* quartz (silicon dioxide) (P3221), Ir in an interstitial position, spin-polarized, total moment 0 μB at charge state -1 and 1 μB at charge state -2, not the lowest-energy structure but a metastable one at charge state -1: HSE (remark: such values missed their lab check) FWHM at 0 K of the luminescence from hole capture by a centre of charge -2 0.57 eV
* a-InGaZnO4 (cooling rate 3 K/ps), O atom (bonded to 1 In, 1 Ga and 1 Zn; to 1 In, 1 Ga and 2 Zn without the defect; 1.93 Å from the defect) at interstitial H (charge -1; as a hydroxyl; nearest metals Ga at 2.4 Å, Ga at 2.5 Å, Zn at 2.5 Å, Ga at 2.6 Å and In at 2.7 Å): HSE06 on r2SCAN geometries (remark: such values missed their lab check; a learned potential made the glass; metals trap two of the electrons, and in HSE06 such forms are almost never as stable as charge +1; includes a lasting rearrangement of the glass) ¹⁷O quadrupolar coupling constant C_Q -3.87 MHz